r²SCAN+rVV10 gives VF₂ (space group P-3m1, no. 164) a net magnetization of 0.00 μB per atom. r²SCAN+rVV10 gives VSCl (space group C2/m) a net magnetization of 0.67 μB per atom. r2SCAN predicts that InMoO₃ (space group R3c, no. 161) has a net magnetization of 0.00 μB per atom. PBEsol predicts that NaSr₄LaTi₄V₂N₁₂ (space group P4mm, no. 99) has a net magnetization of 0.00 μB per atom. r2SCAN predicts that V₃O₄ (space group I4₁32, no. 214) has a net magnetization of 0.00 μB per atom. r2SCAN gives RhHfO₂(BO₃) (space group Cc, no. 9) a net magnetization of 0.00 μB per atom. r2SCAN predicts that Sr₂B (space group C2/m, no. 12) has a net magnetization of 0.03 μB per atom. r2SCAN gives TaVWCrAgAl (space group P3m1, no. 156) a net magnetization of 0.00 μB per atom. r²SCAN+rVV10 gives La2RuZn2Si3 (space group Amm2) a net magnetization of 0.00 μB per atom. PBEsol gives Sr₂CoN (space group I4/mcm, no. 140) a net magnetization of 0.00 μB per atom. r2SCAN gives Zr₂BiS (space group R-3m, no. 166) a net magnetization of 0.00 μB per atom. r2SCAN gives Co₁₃Pd₄B₂ (space group Cmmm, no. 65) a net magnetization of 1.37 μB per atom. r2SCAN predicts that ZnTa2O5 (space group Pmmm) has a net magnetization of 0.00 μB per atom. r2SCAN gives Ti₂SiO₆ (space group P-31m, no. 162) a net magnetization of 0.00 μB per atom. r2SCAN gives Al₂MoO₆ (space group C2, no. 5) a net magnetization of 0.00 μB per atom. r²SCAN+U predicts that BaTi₈O₁₆ (space group C2/c, no. 15) has a net magnetization of 0.00 μB per atom.